First-principles data

With LDA, we obtain for Ti2GaP3 in P-6m2 (remark: doubtful) a density of states within about 0.2 eV of the Fermi level of 0.334 states/eV per atom.

With LDA, we obtain for ordered Ta0.5Nb0.5S2 in P-6m2 a density of states within about 0.2 eV of the Fermi level of 0.853 states/eV per atom.

With PBEsol, we obtain for Fe3Co2 in Fmmm ((100)-plane biaxial strain: -2%) a density of states within about 0.2 eV of the Fermi level of 1.223 states/eV per atom, a spin polarisation near the Fermi level of -35.56 %, a largest spin moment on one atom of 2.361 μB, an energy relative to the unstrained cell of 6.054 meV/atom and a mean in-plane stress, positive in tension of -3.849 GPa.

Calculations on In2AlSb3 in P-3m1 with LDA yield a density of states within about 0.2 eV of the Fermi level of 0.604 states/eV per atom.

With WC, we obtain for MnFe2 in P-3m1 (+1.5% (0001) biaxial strain, out-of-plane dimension fixed) a density of states within about 0.2 eV of the Fermi level of 1.286 states/eV per atom, a mean Fermi velocity of 2.663 10⁵ m/s, a spin polarisation near the Fermi level of 52.82 % and a largest spin moment on one atom of 2.125 μB.

With LDA, we obtain for ZrMoC2 in P4/mmm (same cell size and shape as TaMoC2) a density of states within about 0.2 eV of the Fermi level of 0.398 states/eV per atom and a mean Fermi velocity of 6.503 10⁵ m/s.

Calculations on SnZnO2 in P-4m2 with PBE yield a density of states within about 0.2 eV of the Fermi level of 0.056 states/eV per atom.

Calculations on VAl in P-6m2 with r2SCAN yield a density of states within about 0.2 eV of the Fermi level of 0.568 states/eV per atom and a mean Fermi velocity of 3.987 10⁵ m/s.

With PBEsol, we obtain for Rb2LiMnF6 in Fm-3m a density of states within about 0.2 eV of the Fermi level of 0.453 states/eV per atom, a spin polarisation near the Fermi level of 100 % and a largest spin moment on one atom of 3.640 μB.

With LDA, we obtain for AgSnF6 in P-1 ((001)-plane biaxial strain: -3%) a density of states within about 0.2 eV of the Fermi level of 0.609 states/eV per atom, an energy relative to the unstrained cell of 4.577 meV/atom and a mean in-plane stress, positive in tension of -1.496 GPa.

Calculations on Ti4NbN5 in R-3m (uniaxially strained by -0.8% along [0001]) with r2SCAN yield a density of states within about 0.2 eV of the Fermi level of 0.432 states/eV per atom, an energy relative to the unstrained cell of 0.827 meV/atom and a uniaxial stress, positive in tension of -3.081 GPa.

Calculations on 3C-BaRuO3 (P = 2 GPa) with r2SCAN yield a density of states within about 0.2 eV of the Fermi level of 0.248 states/eV per atom, a spin polarisation near the Fermi level of -54.58 % and a largest spin moment on one atom of 1.289 μB.

With r2SCAN, we obtain for Sr2SnRuO6 in P4/mmm a density of states within about 0.2 eV of the Fermi level of 0.205 states/eV per atom, a spin polarisation near the Fermi level of -87.47 % and a largest spin moment on one atom of 1.506 μB.

Calculations on TiMoN2 in P-6m2 with PBE yield a density of states within about 0.2 eV of the Fermi level of 0.580 states/eV per atom and a mean Fermi velocity of 2.483 10⁵ m/s.

With PBEsol, we obtain for TiTa2NbC4 in C2/m (uniaxially strained by +1% along [100]) a density of states within about 0.2 eV of the Fermi level of 0.321 states/eV per atom, an energy relative to the unstrained cell of 1.532 meV/atom and a uniaxial stress, positive in tension of 4.789 GPa.

Calculations on VTaSiGe in Pmmm with PBE yield a density of states within about 0.2 eV of the Fermi level of 0.611 states/eV per atom.

With PBE, we obtain for MnIr2Au in Pmm2 (remark: not the ground state) a density of states within about 0.2 eV of the Fermi level of 0.951 states/eV per atom, a mean Fermi velocity of 2.745 10⁵ m/s, a spin polarisation near the Fermi level of 1.98 % and a largest spin moment on one atom of 3.478 μB.

Calculations on La2WMoN6 in Pmm2 (P = 10 GPa) with SCAN yield a density of states within about 0.2 eV of the Fermi level of 0.090 states/eV per atom.

Calculations on Pb2FeNbO6 in P4/mmm with PBEsol yield a density of states within about 0.2 eV of the Fermi level of 0.295 states/eV per atom, a spin polarisation near the Fermi level of -39.36 % and a largest spin moment on one atom of 3.108 μB. In experiments on PbFe0.5Nb0.5O3 (alloy, rhombohedral perovskite, R3), the ordered moment is 0.8 μB (polycrystal, for Fe, 77 K, neutron diffraction).

With PBE, we obtain for PtCoSe2 in R-3m a density of states within about 0.2 eV of the Fermi level of 0.827 states/eV per atom, a mean Fermi velocity of 2.821 10⁵ m/s, a Drude plasma energy (mean over directions) of 3.555 eV, a Drude plasma energy (in the basal plane) of 3.769 eV, a Drude plasma energy (along c) of 3.084 eV and a resistivity times mean free path, ρλ (mean over directions) of 12.55 10⁻¹⁶ Ω m².

Calculations on LaIr3Pb2 in P6/mmm with PBE yield a density of states within about 0.2 eV of the Fermi level of 0.531 states/eV per atom.

Calculations on InAlNSb in Cm ((010)-plane biaxial strain: +2%) with LDA yield a density of states within about 0.2 eV of the Fermi level of 0.235 states/eV per atom.

Calculations on InGaNSb in Cm (same cell size and shape as InAlNSb) with r2SCAN (remark: doubtful) yield a density of states within about 0.2 eV of the Fermi level of 0.216 states/eV per atom.

Calculations on Li2Cl3 in R-3c with PBEsol yield a density of states within about 0.2 eV of the Fermi level of 1.115 states/eV per atom.

With RPBE, we obtain for AuCuSn2 in Pmma a density of states within about 0.2 eV of the Fermi level of 0.372 states/eV per atom.

Calculations on L11 PtCu in R-3m with PBEsol (remark: doubtful) yield a density of states within about 0.2 eV of the Fermi level of 0.417 states/eV per atom.

With PBEsol, we obtain for Sc4GeAlC2 in P-6m2 (-3% uniaxial strain along [0001]) a density of states within about 0.2 eV of the Fermi level of 0.474 states/eV per atom.

With PBE, we obtain for ordered Ti0.5Zr0.5Si in Pmc2_1 a density of states within about 0.2 eV of the Fermi level of 0.312 states/eV per atom.

With vdW-DF-cx, we obtain for Fe5Co2PdNi2 in P4/mmm a density of states within about 0.2 eV of the Fermi level of 1.182 states/eV per atom, a spin polarisation near the Fermi level of -74.97 % and a largest spin moment on one atom of 2.860 μB.

With r2SCAN+rVV10, we obtain for gray tin (Sn) a density of states within about 0.2 eV of the Fermi level of 0.027 states/eV per atom.

Calculations on TiAgGa2 in Fm-3m with LDA (VWN) yield a density of states within about 0.2 eV of the Fermi level of 0.961 states/eV per atom, a mean Fermi velocity of 2.802 10⁵ m/s and a largest spin moment on one atom of 0.039 μB.

Calculations on HfZrSiGe in Pmm2 (same cell size and shape as HfTiSiGe) with PBE yield a density of states within about 0.2 eV of the Fermi level of 0.389 states/eV per atom.